Simulation summary

At the r2SCAN level, InGa3 (P63/mmc) shows a field gradient Vzz (In) of -1.13 ×10²¹ V/m², a field gradient's asymmetry (In) of 0.00, a quadrupole coupling size (In) of 21.2 MHz, a highest NQR line (In) of 3.53 MHz, a field gradient Vzz (Ga) of -1.02 ×10²¹ V/m² and a field gradient's asymmetry (Ga) of 0.45. According to r2SCAN+rVV10, SnTl<sub>2</sub>LiI<sub>5</sub> (Cmc2<sub>1</sub>) has an electrons per atom (filled shells, Tl 6s) of 2.0, a band centre from the valence band top (filled shells, Tl 6s) of -4.29 eV, an electrons per atom (filled shells, Tl 6p) of 0.9, an electrons per atom (filled shells, Sn 5s) of 2.0, a band centre from the valence band top (filled shells, Sn 5s) of -5.39 eV and an electrons per atom (filled shells, Sn 5p) of 1.7. At the r2SCAN level, Zn<sub>2</sub>LaGe (P4/mmm) shows an elastic constant (C11) of 122 GPa, an elastic constant (C12) of 59.9 GPa, an elastic constant (C13) of 31.2 GPa, an elastic constant (C33) of 89.3 GPa, an elastic constant (C44) of 37.7 GPa and an elastic constant (C66) of 57.0 GPa. At the r2SCAN level, Y2PdSn6 (Cmmm) shows a states at Fermi level with spin-orbit coupling of 0.32 per eV per atom. At the r2SCAN level, In<sub>3</sub>IrCa<sub>2</sub> (P6<sub>3</sub>/mmc) shows a bulk modulus of 72 GPa. At the r2SCAN+rVV10 level, Na3La2ScSe6 (C2/m) shows a nearest neighbours (Sc–Se) of 2.76 Å, a nearest neighbours (Na–Se) of 2.97 Å and a nearest neighbours (La–Se) of 2.98 Å. According to r2SCAN, CaPdF6 (R-3m) has an electron effective mass of 1.80 electron masses. At the r2SCAN+rVV10 level, Y<sub>3</sub>CeNa<sub>3</sub>Se<sub>8</sub> (R-3m) shows an electron density of states mass of 32 m_e, an effective density of conduction states at 300 K of 4.5e+21 per cm³, a distance to the next conduction band of 0.17 eV, a hole mass of 1.5 m_e, a hole density of states mass of 4.8 m_e and an effective density of valence states at 300 K of 2.7e+20 per cm³. At the r2SCAN level, Cu<sub>2</sub>MgCa<sub>2</sub> (Immm) shows a permittivity at 633 nm (ε1) of -13 and a permittivity at 633 nm (ε2) of 8.2. According to r2SCAN, NiCoV<sub>2</sub> (P4/mmm) has an absorption of a small sphere in water (400 to 700 nm) of 9.9 μm²/μm³ and an absorption of a small sphere in water (700 to 1350 nm) of 3.6 μm²/μm³. According to r2SCAN, Al<sub>2</sub>IrLa<sub>8</sub> (C2/m) has a mean Bader charge (La) of 0.72 e, a mean Bader charge (Ir) of -2.39 e and a mean Bader charge (Al) of -1.67 e. At the r2SCAN level, Zn<sub>2</sub>S<sub>2</sub>O<sub>7</sub> (P-1) shows an electrons per atom (filled shells, Zn 3d) of 10, a band centre from the valence band top (filled shells, Zn 3d) of -5.03 eV, an electrons per atom (filled shells, S 3p) of 1.6, a band centre from the valence band top (filled shells, S 3p) of -6.02 eV, an electrons per atom (filled shells, O 2p) of 5.0 and a band centre from the valence band top (filled shells, O 2p) of -3.90 eV.